formula & space group & case & theory & a-axis lattice thermal conductivity of a single 100 nm grain [W/(m·K)] & grain-interior phonon thermal conductivity parallel to b at 100 nm grain size [W/(m·K)] & lattice thermal conductivity along the c axis within a single 100 nm grain [W/(m·K)] \\
\hline
Rb1 S4 Y1 & #125 & for T = 600 K & DFT (r2SCAN) & 1.6 & 1.6 & 0.57 \\
AgCrSnSe4 & Imma & at 300 K & DFT (r2SCAN) & 1.6 & 1.9 & 1.5 \\
Al1 In1 Sr1 Te4 & #125 & for T = 300 K & r2SCAN+rVV10 & 1.0 & 1.0 & 1.6 \\
As1 Cu1 In2 S2 & #119 & for T = 300 K & DFT (r2SCAN) & 3.6 & 3.6 & 1.7 \\
As4 Ba2 Ga2 Mg1 & #12 & for T = 300 K & r2SCAN+rVV10 & 0.73 & 1.5 & 0.75 \\
Ca2 N3 V1 & #15 & for T = 300 K & DFT (r2SCAN) & 2.9 & 2.6 & 2.7 \\
Cu1 Ge1 Nd3 S7 & #173 & for T = 300 K & DFT (r2SCAN) & 1.3 & 1.3 & 2.0 \\
Be1 S2 Zn1 & #156 & for T = 300 K & DFT (r2SCAN) & 14 & 14 & 7.1 \\
K6 Mn1 Te4 & #186 & for T = 300 K & r2SCAN+rVV10 & 0.53 & 0.53 & 0.55 \\
edgarbaileyite (Hg$_6$Si$_2$O$_7$) & - & for T = 300 K & DFT (r2SCAN) & 2.2 & 0.73 & 0.69 \\
FeSnSbO6 & P42nm & at 600 K & r2SCAN+U & 7.2 & 7.2 & 7.6 \\
Hg1 Na2 O2 & #139 & for T = 300 K & DFT (r2SCAN) & 3.8 & 3.8 & 5.5 \\
Dy1 Na1 S2 & #166 & for T = 600 K & DFT (r2SCAN) & 2.1 & 2.1 & 0.67 \\
P & #164 & for T = 600 K & r2SCAN+rVV10 & 28 & 28 & 1.5 \\
orthorhombic perovskite NaTaO$_3$ & #62 & for T = 300 K & DFT (r2SCAN) & 4.3 & 4.0 & 4.3 \\
La1 O12 Sb5 & #166 & for T = 300 K & DFT (r2SCAN) & 3.9 & 3.9 & 2.2 \\